{"compound": "orthorhombic LaMg₂Co", "space_group": "No. 63", "method": "r2SCAN", "electronic DOS at the Fermi energy [per eV per atom]": 0.50}
{"compound": "orthorhombic Cs₅SbS₄Br₂", "space_group": "No. 38", "method": "r²SCAN+rVV10", "hole effective mass along a [m₀]": 2.0, "b-axis hole effective mass [m₀]": 15, "mh* (∥ c) [m₀]": 25}
{"compound": "triclinic C₃₀H₂₄F₆N₈O₈S₂Zn", "space_group": "No. 2", "method": "r²SCAN+rVV10", "average atomic basin volume of zinc from Bader analysis [Å^3]": 9.1, "average atomic basin volume of carbon from Bader analysis [Å^3]": 9.2, "average atomic basin volume of oxygen from Bader analysis [Å^3]": 17.1, "average atomic basin volume of nitrogen from Bader analysis [Å^3]": 13.9, "average atomic basin volume of hydrogen from Bader analysis [Å^3]": 5.6, "average atomic basin volume of sulfur from Bader analysis [Å^3]": 4.9}
{"compound": "tetragonal CoNiZnAl", "space_group": "No. 99", "method": "r2SCAN", "number of electrons in occupied 3p states per Al atom": 2.6, "centre of gravity of the occupied Al 3p states with respect to the Fermi energy [eV]": -4.38}
{"compound": "cubic HfNi₄Rh", "space_group": "No. 216", "method": "r2SCAN", "d ln M/d ln V": 1.89, "K [GPa]": 218}
{"compound": "tetragonal CoNb₂O₆", "space_group": "No. 136", "method": "r²SCAN+U", "hole eff. mass (ab plane) [m₀]": 4.2, "mh* (∥ c) [m₀]": 8.7}
{"compound": "tetragonal CaCoN", "space_group": "No. 131", "method": "r2SCAN", "bulk modulus divided by modulus of rigidity": 1.84, "compressional wave velocity [km s⁻¹]": 6.70, "vt [km s⁻¹]": 3.76, "Debye sound velocity vD [km s⁻¹]": 4.18, "TD [K]": 506, "minimal lattice thermal conductivity (k_min) [W m-1 K-1]": 1.3}
{"compound": "trigonal Cs₃TlAu₆S₅", "space_group": "No. 157", "method": "r²SCAN+rVV10", "density-of-states mass of conduction electrons [m₀]": 1.4, "electron effective density of states (Nc) at 300 K [cm⁻³]": 4.1e+19, "CB1–CB2 separation [eV]": 0.35, "effective mass of a hole (m*h) [m₀]": 11, "hole DOS mass mdh [m₀]": 11, "Nv at 300 K [cm⁻³]": 9.3e+20}